First-principles data

compound & space group & functional & result \\
\hline
Pd5Ag2Au4 & P-1 & DFT (r2SCAN) & average Bader volume per Pd atom 15.6 Å3; average Bader volume per Ag atom 15.0 Å3; average Bader volume per Au atom 17.7 Å3 \\
La5SiTe4 & I4/m & r2SCAN+rVV10 & average Bader volume per La atom 24.6 Å3; average Bader volume per Si atom 38.5 Å3; average Bader volume per Te atom 42.5 Å3 \\
ZrCrSi & I4/mmm & DFT (r2SCAN) & average Bader volume per Zr atom 15.2 Å3; average Bader volume per Cr atom 12.9 Å3; average Bader volume per Si atom 21.5 Å3 \\
Ni2FeGe & P21/m & DFT (r2SCAN) & average Bader volume per Ni atom 11.1 Å3; average Bader volume per Fe atom 10.6 Å3; average Bader volume per Ge atom 13.4 Å3 \\
TbNi10Si2 & P4/nmm & DFT (r2SCAN) & average Bader volume per Tb atom 14.5 Å3; average Bader volume per Ni atom 11.6 Å3; average Bader volume per Si atom 10.9 Å3 \\
Sc8P3Se4S & R-3m & DFT (r2SCAN) & average Bader volume per Sc atom 11.0 Å3; average Bader volume per P atom 27.3 Å3; average Bader volume per Se atom 29.1 Å3; average Bader volume per S atom 25.5 Å3 \\
ZnGaF6 & R-3 & DFT (r2SCAN) & average Bader volume per Zn atom 7.4 Å3; average Bader volume per Ga atom 6.4 Å3; average Bader volume per F atom 13.2 Å3 \\
SrIrIn & Pnma & DFT (r2SCAN) & average Bader volume per Sr atom 18.6 Å3; average Bader volume per Ir atom 31.0 Å3; average Bader volume per In atom 21.8 Å3 \\
AuScTe2 & P-421m & r2SCAN+rVV10 & average Bader volume per Au atom 25.6 Å3; average Bader volume per Sc atom 11.9 Å3; average Bader volume per Te atom 32.5 Å3 \\
Sc5CS4 & I4/m & DFT (r2SCAN) & average Bader volume per Sc atom 10.4 Å3; average Bader volume per C atom 19.3 Å3; average Bader volume per S atom 24.2 Å3 \\
Tl2CdU2Se6 & C2/m & r2SCAN+rVV10 & average Bader volume per Tl atom 31.9 Å3; average Bader volume per Cd atom 18.7 Å3; average Bader volume per U atom 20.7 Å3; average Bader volume per Se atom 34.1 Å3 \\
NbV5Ga2 & Pbam & DFT (r2SCAN) & average Bader volume per Nb atom 16.5 Å3; average Bader volume per V atom 12.4 Å3; average Bader volume per Ga atom 17.2 Å3 \\
YAgSnS3 & C2/m & DFT (r2SCAN) & average Bader volume per Ag atom 19.8 Å3; average Bader volume per Y atom 14.3 Å3; average Bader volume per Sn atom 22.7 Å3; average Bader volume per S atom 26.3 Å3 \\
MnTaSe4 & P2/m & r2SCAN+rVV10 & average Bader volume per Mn atom 10.7 Å3; average Bader volume per Ta atom 13.2 Å3; average Bader volume per Se atom 27.9 Å3 \\
Ti2WIn & P4/mmm & DFT (r2SCAN) & average Bader volume per Ti atom 11.1 Å3; average Bader volume per W atom 23.4 Å3; average Bader volume per In atom 23.9 Å3 \\
V4O9 & Cmmm & r2SCAN+U & average Bader volume per V atom 7.4 Å3; average Bader volume per O atom 14.8 Å3 \\
CdMnGa4S8 & P-4 & DFT (r2SCAN) & average Bader volume per Cd atom 19.8 Å3; average Bader volume per Mn atom 14.3 Å3; average Bader volume per Ga atom 12.5 Å3; average Bader volume per S atom 28.6 Å3 \\
TaZn5 & Cmmm & DFT (r2SCAN) & average Bader volume per Ta atom 16.3 Å3; average Bader volume per Zn atom 14.2 Å3 \\
Ca2Cd2As3 & C2/m & DFT (r2SCAN) & average Bader volume per Ca atom 14.5 Å3; average Bader volume per Cd atom 21.4 Å3; average Bader volume per As atom 32.6 Å3 \\
HfTaN & P4/nmm & DFT (r2SCAN) & average Bader volume per Hf atom 12.2 Å3; average Bader volume per Ta atom 17.8 Å3; average Bader volume per N atom 12.2 Å3 \\
MgPtO3 & R3c & DFT (r2SCAN) & average Bader volume per Mg atom 4.5 Å3; average Bader volume per Pt atom 12.9 Å3; average Bader volume per O atom 11.7 Å3 \\
Y3Ru4Si12 & Cmce & DFT (r2SCAN) & average Bader volume per Y atom 14.3 Å3; average Bader volume per Ru atom 19.1 Å3; average Bader volume per Si atom 15.4 Å3 \\
Mg5Cu3 & P4/mmm & DFT (r2SCAN) & average Bader volume per Mg atom 8.2 Å3; average Bader volume per Cu atom 31.3 Å3 \\
Ba2C2At & C2/c & r2SCAN+rVV10 & average Bader volume per Ba atom 29.5 Å3; average Bader volume per C atom 19.9 Å3; average Bader volume per At atom 55.3 Å3 \\
Ca4InGa2 & R-3m & DFT (r2SCAN) & average Bader volume per Ca atom 17.1 Å3; average Bader volume per In atom 36.0 Å3; average Bader volume per Ga atom 48.4 Å3 \\
Pd2SnBi & Pbcm & DFT (r2SCAN) & average Bader volume per Pd atom 19.7 Å3; average Bader volume per Sn atom 20.8 Å3; average Bader volume per Bi atom 25.2 Å3 \\
La6P5Te & C2/m & r2SCAN+rVV10 & average Bader volume per La atom 22.7 Å3; average Bader volume per P atom 33.4 Å3; average Bader volume per Te atom 39.6 Å3 \\
BaCuGa & P-1 & r2SCAN+rVV10 & average Bader volume per Ba atom 42.5 Å3; average Bader volume per Cu atom 16.7 Å3; average Bader volume per Ga atom 28.7 Å3 \\
RhPaTe2 & P21/m & r2SCAN+rVV10 & average Bader volume per Rh atom 19.2 Å3; average Bader volume per Pa atom 20.4 Å3; average Bader volume per Te atom 38.2 Å3 \\
HfRhIrZn & F-43m & DFT (r2SCAN) & average Bader volume per Hf atom 11.7 Å3; average Bader volume per Rh atom 17.5 Å3; average Bader volume per Ir atom 20.7 Å3; average Bader volume per Zn atom 11.2 Å3 \\
PdPtCu6 & P4/mmm & DFT (r2SCAN) & average Bader volume per Pd atom 15.6 Å3; average Bader volume per Pt atom 17.7 Å3; average Bader volume per Cu atom 11.0 Å3 \\
Sc5Co2Te & I4/mcm & DFT (r2SCAN) & average Bader volume per Sc atom 13.7 Å3; average Bader volume per Co atom 26.2 Å3; average Bader volume per Te atom 38.4 Å3 \\